DFT results

CoSn2 intermetallic (I4/mcm), palladium atom occupying a cobalt lattice site (Pd(Co)), site fraction 1/8 by hybrid DFT (HSE06) => DOS within ~0.4 eV of EF 0.347 states/eV per atom
Sc3Co2Pd (P4/mmm), Zn substituting for Co, 1 in 8 by TASK => DOS within ~0.4 eV of EF 0.401 states/eV per atom, near-EF spin polarization 20.94 %, maximum local spin moment 1.416 μB
Ca4CuGa intermetallic (I422), neutral vacancy on the gallium sublattice (V(Ga)), periodic cell with 24 atoms by DFT (r2SCAN) => DOS within ~0.4 eV of EF 0.807 states/eV per atom
TaMoCo4 intermetallic (C2/m), neutral antisite cobalt on the molybdenum sublattice (Co(Mo)), periodic cell with 36 atoms by DFT-PBEsol (remark: doubtful: it relaxed to a cell whose proportions differ from the given one's by over 8%) => DOS within ~0.4 eV of EF 1.427 states/eV per atom, near-EF spin polarization -13.97 %, M_tot per cell 9.089 μB, maximum local spin moment 0.987 μB
Fe3Al4 intermetallic (C2/m), gold atom occupying an iron lattice site (Au(Fe)) (next to 8 Al and 4 Fe), Au doping level: 11.1% by HISS => DOS within ~0.4 eV of EF 0.203 states/eV per atom, near-EF spin polarization -19.32 %, M_tot per cell 17.7 μB, maximum local spin moment 2.764 μB
RuIrCu2Al8 intermetallic (C222), neutral antisite copper on the aluminum sublattice (Cu(Al)) (next to 11 Al, 2 Cu and 2 Ru), periodic cell with 36 atoms by r2SCAN+SOC => DOS within ~0.4 eV of EF 0.344 states/eV per atom
NpOS (P4/nmm), arsenic atom occupying a sulfur lattice site (As(S)), site fraction 1/8 by DFT-PBEsol (remark: doubtful) => DOS within ~0.4 eV of EF 1.732 states/eV per atom, near-EF spin polarization 96.87 %
Nb3Ru4Ga (R-3m), neutral Nb-on-Ga antisite, 32-atom cell by DFT-PBEsol => DOS within ~0.4 eV of EF 0.821 states/eV per atom